DFT results

formula; space group; case; expt.; functional; remark; result
rhombohedral Al2SbSe; R3m; -; -; r²SCAN+D4; -; "D_calc 3.87 g/cc; energy above the lowest-energy combination of other phases 134 meV/atom; density of states at the Fermi energy 0.02 per eV per atom"
monoclinic B2S3; Cm; -; B2S3 (phase not stated): formation enthalpy -0.5232 eV/atom (298 K); vdW-DF3-opt2; -; E_form -0.35 eV/atom
Na3CaCuMo3O12; Ia-3; (110) surface; -; r²SCAN; perhaps lowered by a distortion; surface formation energy 0.46 J/m²
CsAg7Bi8F32; Cm; -; -; r²SCAN0; -; E_form -2.22 eV/atom
tetragonal Pt11Ge6; P-4m2; -; -; r²SCAN; -; average volume per atom 17.2 Å³ per atom
Lu2TiO5; Cmcm; -; -; r²SCAN+rVV10; -; theoretical energy gap 3.37 eV
rhombohedral Sr2Au3; R-3m; -; -; r²SCAN+rVV10; -; average volume per atom 29.0 Å³ per atom
monoclinic Cd2Al2O5; Cc; -; -; an optimally tuned hybrid (PBE-based, with a spin-orbit correction); -; theoretical energy difference ΔEg between the smallest direct and fundamental band gaps using the optimally tuned (OT) hybrid 0.02 eV
monoclinic Ta2Mn2Co3NiSb4; C2; face: (1 1 0); -; the study of a magnetic slab (r²SCAN); -; m_surf − m_bulk for the most magnetic element 0.02 μB
tetragonal Ca3Pd15Bi2; P4/mmm; -; -; r²SCAN; -; "D_calc 10.34 g/cc; energy above the lowest-energy combination of other phases 36 meV/atom; cohesion energy 4.03 eV/atom; density of states at the Fermi energy 0.52 per eV per atom"
orthorhombic DyHoErYO6 (111); Ibca; -; -; r²SCAN; 4f levels left out; E_vac − E_VBM 5.70 eV
monoclinic AgSi2P3 (11-1); Cc; -; -; r²SCAN; may be polar; surface formation energy 0.75 J/m²